Calculated properties

Formula  Case  Theory  Remark  TS energy referenced to the separated reactants, neutral dangling bond and gas-phase HCl [eV]
a Ga dangling bond (backed by three N) near the interface of SiO2 on the polar faces of Al0.25Ga0.75N  0.6 Å into the Al0.25Ga0.75N from interface 1, the metal face, (0001), of Al0.25Ga0.75N against SiO2, total charge 0, reaction: among the atoms of Ga• + HCl, a step that breaks Ga-Cl, Ga-H, Ga-O and Cl-H and forms Al-Cl and O-H  r2SCAN meta-GGA  one path at one site in one model; a more direct path may be much lower; may include a change elsewhere in the stack; not checked against measurements  -0.33
near-interface Si dangling bond backed by three Si, Al₂O₃ on Si(001)  0.5 Å into the Si from interface 2, the lower (001) face of Si against Al2O3, total charge 0, reaction: among the atoms of Si• + HCl, a step that breaks O-H  HISS  one path at one site in one model; a more direct path may be much lower; an end point may not be fully relaxed; more than one step, with one saddle converged; not checked against measurements  0.84